- silicon (Si), defect pair of Te on a lattice site and C on a lattice site: HSE06 binding energy of the complex (positive if bound) for (C_Si-Te_Si)^+1 from C_Si^0 + Te_Si^+1 0.52 eV, binding energy of the complex (positive if bound) for (C_Si-Te_Si)^0 from C_Si^0 + Te_Si^0 1.01 eV
- LaPO4 (P21/c), (001) surface, ending in O over 2 O, from the bulk band edges: r2SCAN ionisation energy 7.7 eV
- MnNb3S6 (P6322): r2SCAN magnetic moment 0.4 μB per atom
- BaLu2O4 (Pnma), Zr substituting for Lu, site 4c at 0.08 0.25 0.89: r2SCAN with HSE06 band edges (remark: further charges may be stable) unpaired electron number in the q = +1 state 0.00, unpaired electron number in the q = 0 state 1
- Hf3O3N2 (Cmcm), N monovacancy: DD-RSH-CAM (remark: further charges may be stable) (−1/−2) CTL above the VBM 4.86 eV, (−1/−2) CTL below the CBM 0.56 eV, (−2/−3) CTL above the VBM 5.15 eV, (−2/−3) CTL below the CBM 0.26 eV
- Hf0.75Ta0.25Al3 (I4/mmm), statistically disordered mixed crystal: r2SCAN energy of mixing 1.0 meV per atom, regular solution parameter Ω 0.021 eV per shared site, density ρ 6.48 g/cm^3, relative excess volume V^E/V_Vegard -0.1 %
- HgZn3S4(110) surface (Pmn21), HgS termination above ZnS, from the bulk band edges: r2SCAN ionisation energy 6.0 eV
- In7AlAs8 (F-43m), Ni on In's site, site 4a at 0 0 0: HSE06 (0/−1) CTL above the VBM 0.24 eV, (0/−1) CTL below the CBM 0.45 eV
- La6As3PS2(001) surface (C2/m), a half-occupied layer of As termination above La and S: r2SCAN+rVV10 γ_surf 1.4 J/m^2
- CsSb(PO4)2(10-11) surface (P-3), a half-occupied layer of Cs termination above O, from the bulk band edges: r2SCAN ionisation energy 7.7 eV
- MgZn3S4(210) surface (P-43m), Mg (out of MgZn) termination above a half-occupied layer of S, a half-occupied layer of Zn and 2 S, from the bulk band edges: r2SCAN electron affinity χ 3.4 eV
- Sc2Ge0.7Si1.3O7 (C2/m), statistically disordered mixed crystal: r2SCAN enthalpy of formation -3.2 eV atom⁻¹